First-principles data

## monoclinic Ba8CuZnGa2N8 (C2/m)
r²SCAN results
electric field gradient Vzz at the Ga site: -25.36 10²¹ V/m²
Ga quadrupolar asymmetry parameter ηQ: 0.05
⁶⁹Ga NQR frequency: 52.45 MHz
⁶⁹Ga quadrupole coupling constant: 104.86 MHz